Calculations on the (11-20) surface of Al4Cu2Ni3Pt [P3m1] (6.0 Å thick film) with HSE06 (remark: doubtful: it includes the strain energy of another functional's geometry) yield a surface energy of 1.54 J/m2.
With r2SCAN+rVV10, we obtain for Cd at the Cu position in CuKTe [P63/mmc] (1 of 8 replaced) (remark: doubtful: the moment doesn't fit the electron count, so bands are partly filled on this k-mesh) a computed largest energy gap near the Fermi level of 0.543 eV and a computed E_gap (HOMO-LUMO) of 0.000 eV.
Calculations on SnGa2Cr12 [I4/m] with PBEsol yield a vt (polycrystal) of 3.854 km/s and a θD^el of 558.4 K.
Calculations on Ag at the In position in In6Zr [Fm-3m] (1 of 24 replaced) with PET-OMat-S (machine-learned potential) yield a substitution energy of -0.35 eV.
With PBEsol, we obtain for the (110) surface of Rh2MnTi [P4/mmm] (6.5 Å thick film) a computed VBM–CBM gap of 0.00 eV.
With r2SCAN, we obtain for the (100) surface of GaAu5Sr [I-4m2] (10.7 Å thick film) an average nearest-neighbor distance of 2.753 Å, a slab thickness d between the centres of the outermost atoms of 9.718 Å and a minimum nearest-neighbour distance of 2.594 Å.
With r2SCAN, we obtain for Zn3CdSi4As8 [C2] an atomic volume of 22.1 A^3/atom.
Calculations on the (100) surface of NiFe2W [I-4m2] (5.4 Å thick film) with PBEsol yield a vacuum work function of 4.81 eV.
With PBEsol, we obtain for AgPd2Ca3 [P4/mmm] an electronic density of states near the Fermi level (within about 0.4 eV) of 0.406 states/eV per atom.
With HSE06, we obtain for the (100) surface of PtFe8 [I4/mmm] (17.1 Å thick film) an electronic density of states near the Fermi level (within about 0.2 eV) of 0.354 states/eV per atom, a near-EF spin polarization of -42.22 % and a largest atomic spin magnetic moment of 3.339 μ_B.
With PBEsol, we obtain for the (110) surface of Co2RhRb2S4 [Fmmm] (7.4 Å thick film) a vacuum work function of 3.78 eV.
With r2SCAN, we obtain for Cr8B3C [C2] a formation energy from the elements of -0.09 eV per atom.
Calculations on P at the vanadium position in palmierite-type strontium orthovanadate (1 of 8 replaced) with LDA (remark: doubtful: it includes the strain energy of another functional's geometry) yield a substitution energy of -0.63 eV.
Calculations on a neutral Co antisite on the Ir site (site 1 of 3) in Co3Ir5 [Cmmm] (32-atom supercell) with r2SCAN+rVV10 yield an electronic density of states near the Fermi level (within about 0.4 eV) of 1.129 states/eV per atom, a near-EF spin polarization of -16.65 %, a net spin magnetization integrated over the cell of 31.64 μ_B and a largest atomic spin magnetic moment of 2.026 μ_B.
Calculations on Sn at the As position in NaH4AsO5 [P21/m] (1 of 4 replaced) with r2SCAN+D3(BJ) yield a net spin magnetization integrated over the cell of 1 μ_B and a largest atomic spin magnetic moment of 0.858 μ_B.
Calculations on the (10-10) surface of Sn2SrSe3 [P-3m1] (14.8 Å thick film) with r2SCAN yield an ionization potential (IP) of 4.78 eV.
Calculations on the (100) surface of GaCd2AgSe4 [I-42m] (9.0 Å thick film) with PBEsol yield a surface energy of 0.57 J/m2.
With PBEsol, we obtain for Lu at the Sr position in tetragonal strontium hafnium oxide [I4/mcm] (1 of 6 replaced) (remark: doubtful: the cell's symmetry or starting geometry may have kept it from a lower structure) a substitution energy of 2.29 eV.
With HSE06, we obtain for Al4Ni2PtRu [P4mm] an electronic density of states near the Fermi level (within about 0.2 eV) of 0.231 states/eV per atom.
With PBEsol, we obtain for the (100) surface of SnCd4S5 [I4/mmm] (7.7 Å thick film) a surface energy of 0.52 J/m2.
With PBEsol+DMFT, we obtain for W at the Hf position in Au4MnHf [P4/mmm] (1 of 4 replaced) a largest lasting magnetic moment of any d shell in the paramagnetic regime of 3.929 μ_B and a largest equal-time local magnetic moment of any d shell of 4.012 μ_B.
With PBEsol, we obtain for Cs2SrMnBr6 [P-3m1] a bulk modulus K of 9 GPa.
With MS1, we obtain for the (100) surface of sodium aluminum iodide (NaAlI4) [I-4] (17.8 Å thick film) an electron affinity of 2.21 eV.
With PBEsol, we obtain for a film, in (100) orientation, of Ni2PdCoFe2 (roughly 11 angstroms thick, using the ordered phase's crystallographic axes, outermost nickel atoms replaced by manganese) an average nearest-neighbor distance of 2.434 Å, a distance between the outermost atomic planes of 10.19 Å and a separation between a replacement atom and the closest atom in the rest of the thin film of 2.471 Å.